PBE+SOC gives Zr2InS3 (P-3m1, No. 164) (under an applied pressure of 1 GPa) an electronic density of states near the Fermi level (within about 0.2 eV) of 0.470 states/eV per atom.
optB88-vdW predicts that AlB2-type hafnium diboride has an electronic density of states near the Fermi level (within about 0.2 eV) of 0.097 states/eV per atom.
LDA gives zinc silicon nitride (P-6m2, No. 187) (under an applied pressure of 12 GPa) an electronic density of states near the Fermi level (within about 0.2 eV) of 0.254 states/eV per atom and a mean Fermi velocity ⟨vF⟩ of 5.518 10⁵ m/s.
PBE gives an isolated sheet of MoTiSe3Te an electronic density of states near the Fermi level (within about 0.2 eV) of 0.516 states/eV per atom.
PBE predicts that an isolated sheet of AgHgI2 has an electronic density of states near the Fermi level (within about 0.2 eV) of 0.341 states/eV per atom.
TPSS predicts that CoNiSi2 (Pmm2, No. 25) has an electronic density of states near the Fermi level (within about 0.2 eV) of 0.308 states/eV per atom, a mean Fermi velocity ⟨vF⟩ of 4.506 10⁵ m/s, a spin polarisation near the Fermi level of -22.06 % and a maximum site-projected spin moment of 0.382 μ_B.
r2SCAN+D3(BJ) predicts that TaPt2Te6 (C2/m, No. 12) has an electronic density of states near the Fermi level (within about 0.2 eV) of 0.449 states/eV per atom.
PBEsol predicts that HfSi3C2Ge2 (Cm) has an electronic density of states near the Fermi level (within about 0.2 eV) of 0.131 states/eV per atom.
r2SCAN predicts that Pt2Te3 (R-3m, No. 166) has an electronic density of states near the Fermi level (within about 0.2 eV) of 0.261 states/eV per atom.
PBEsol gives BiNbSe2Te2 (P-6m2) an electronic density of states near the Fermi level (within about 0.2 eV) of 0.648 states/eV per atom.
PW91 gives MoPt (P-6m2) an electronic density of states near the Fermi level (within about 0.2 eV) of 0.755 states/eV per atom and a mean Fermi velocity ⟨vF⟩ of 5.716 10⁵ m/s.
r2SCAN gives ordered Hf0.5Zr0.5Se2 (R-3m, No. 166) an electronic density of states near the Fermi level (within about 0.2 eV) of 0.267 states/eV per atom.